Calculated properties

According to HSE, neutral antisite Mn on the La sublattice in LaMnGe (space group P4/nmm) (24-atom simulation cell) has a net spin moment of the cell of 34.37 μB and a largest spin moment on one atom of 4.214 μB. At the GGA-PBEsol level, Sb substituting for S in cesium hydrosulfide (CsHS) (space group I4/m) (1 out of 8) shows a net spin moment of the cell of 1 μB and a largest spin moment on one atom of 0.294 μB. According to LDA, Si substituting for As (4-fold site) in Na₃Ca₃AlAs₄ (space group P6₃mc) (1 out of 16) (remark: doubtful: the moment doesn't fit the electron count, so bands are partly filled on this k-mesh) has a net spin moment of the cell of 0.889 μB and a largest spin moment on one atom of 0.463 μB. According to BEEF-vdW, Ga substituting for Pb in PbZnSe₂ (space group P6₃mc) (1 out of 8) has a net spin moment of the cell of 0.995 μB and a largest spin moment on one atom of 0.250 μB. According to r2SCAN+rVV10, O substituting for F (site 3 of 3) in SrCrF₅ (space group C2/c) (1 out of 20) has a net spin moment of the cell of 11 μB and a largest spin moment on one atom of 2.514 μB. At the GGA-PBEsol level, N substituting for O (site 5 of 6) in CdZn₅O₆ (space group Cm) (8.33% N-doped) shows a net spin moment of the cell of 0.928 μB and a largest spin moment on one atom of 0.335 μB. At the GGA-PBEsol level, Mn substituting for Sc in wolframite-type scandium niobate (1 out of 4) shows a net spin moment of the cell of 4 μB and a largest spin moment on one atom of 3.273 μB. At the HISS level, a neutral O vacancy defect (5-fold site) in Ba₂CuTeO₆ (space group I4/mmm) (30-atom simulation cell) shows a net spin moment of the cell of 2.115 μB and a largest spin moment on one atom of 0.811 μB. According to CAM-B3LYP, B substituting for Zn (site 2 of 4) in ordered ZnS₀.₇₅Se₀.₂₅ (space group Pmc2₁) (1 out of 16) (remark: doubtful) has a net spin moment of the cell of 0.500 μB and a largest spin moment on one atom of 0.090 μB. According to AM05, Bi substituting for Ca in LiCaAlN2 (space group P21/c) (1 in 8) has a net spin moment of the cell of 0.998 μB and a largest spin moment on one atom of 0.266 μB. At the r²SCAN level, Pb substituting for Ta in Ba4Ta2O9 (space group P63/m) (1 in 4) shows a net spin moment of the cell of 1 μB and a largest spin moment on one atom of 0.178 μB. At the HSE level, Sr substituting for K (6-fold site) in K₃ReH₆ (space group Fm3̄m) (1 out of 12) shows a net spin moment of the cell of 7 μB and a largest spin moment on one atom of 0.711 μB. At the r²SCAN level, a neutral Zr vacancy defect in SnZrCl₆ (space group R3̄) (32-atom simulation cell) (remark: doubtful) shows a net spin moment of the cell of 1.999 μB. According to r2SCAN+rVV10, N substituting for O (site 1 of 3) in Ca₂HfPbO₆ (space group P2₁/c) (1 out of 24) has a net spin moment of the cell of 1 μB and a largest spin moment on one atom of 0.738 μB. According to N12, a neutral vanadium vacancy defect in VSbO₅ (space group C2/c) (28-atom simulation cell) has a net spin moment of the cell of 3.002 μB and a largest spin moment on one atom of 0.766 μB. According to GGA-PBEsol, a neutral Al vacancy (6-fold site) in Mg2InAl3O8 (space group C2/m) (28-atom cell) has a net spin moment of the cell of 3 μB and a largest spin moment on one atom of 0.374 μB. According to vdW-DF-cx, a neutral Te vacancy (site 5 of 6) in TaTe3 (space group P21/m) (32-atom cell) (remark: doubtful) has a net spin moment of the cell of 0.011 μB. According to N12, Fe substituting for Si in sillimanite (Al2SiO5) (space group Pnma) (1 in 4) has a net spin moment of the cell of 3.999 μB and a largest spin moment on one atom of 2.861 μB. At the HSE level, Si substituting for Pt in CuAu-I-type PtMn (1 out of 16) shows a net spin moment of the cell of 0.000 μB. At the GGA-PBEsol level, Si substituting for As in zircon-type ScAsO4 (space group I41/amd) (25% Si) shows a net spin moment of the cell of 1 μB and a largest spin moment on one atom of 0.157 μB. At the optPBE-vdW level, Ag substituting for Zn in ZnO (space group F-43m) (1 in 16) shows a net spin moment of the cell of 0.995 μB and a largest spin moment on one atom of 0.233 μB. According to r2SCAN+D3(BJ)-ATM, Nb substituting for Ti in MgZrTiO₅ (space group Cmc2₁) (1 out of 6) (remark: doubtful) has a net spin moment of the cell of 1 μB. At the r2SCAN+D3(BJ) level, Al substituting for Ti in titanium trisulfide (TiS₃) (space group P2₁/m) (1 out of 8) (remark: doubtful: the moment doesn't fit the electron count, so bands are partly filled on this k-mesh) shows a net spin moment of the cell of 0.753 μB and a largest spin moment on one atom of 0.090 μB. At the GGA-PBEsol level, a neutral As vacancy (site 6 of 6) in Al7PAs6 (space group R3m) (42-atom cell) (remark: doubtful: the moment doesn't fit the electron count, so bands are partly filled on this k-mesh) shows a net spin moment of the cell of 0.757 μB and a largest spin moment on one atom of 0.059 μB. At the optPBE-vdW level, a neutral F vacancy defect (next to 6 F and 3 Y) in yttrium fluoride (YF₃) (space group P3̄c1) (24-atom simulation cell) shows a net spin moment of the cell of 1 μB and a largest spin moment on one atom of 0.196 μB. According to LDA, Pt substituting for Cu in orthorhombic copper germanate (1 out of 6) (remark: not the ground state; doubtful: the moment doesn't fit the electron count, so bands are partly filled on this k-mesh) has a net spin moment of the cell of 0.863 μB and a largest spin moment on one atom of 0.493 μB. At the GGA-PBEsol level, Fe substituting for vanadium in indium vanadate-V (1 out of 4) shows a net spin moment of the cell of 3 μB and a largest spin moment on one atom of 2.072 μB. According to GGA-PBEsol, a neutral La vacancy defect in BaMgLa₂O₅ (space group Immm) (45-atom simulation cell) has a net spin moment of the cell of 3 μB and a largest spin moment on one atom of 0.311 μB. According to GGA-PBEsol, Bi substituting for Ta in trirutile nickel tantalate (1 out of 8) has a net spin moment of the cell of 8 μB and a largest spin moment on one atom of 1.560 μB. According to MS2, Cu substituting for Te (6-fold site) in Te₄O₉ (space group R3̄) (1 out of 8) (remark: doubtful: the moment doesn't fit the electron count, so bands are partly filled on this k-mesh) has a net spin moment of the cell of 0.555 μB and a largest spin moment on one atom of 0.076 μB. At the r²SCAN level, Re substituting for Nb in fergusonite gadolinium niobate (25% Re-doped) shows a net spin moment of the cell of 30 μB and a largest spin moment on one atom of 6.763 μB. According to GGA-PBEsol, Ag substituting for Mg in cubic magnesium peroxide (1 out of 16) has a net spin moment of the cell of 1 μB and a largest spin moment on one atom of 0.378 μB.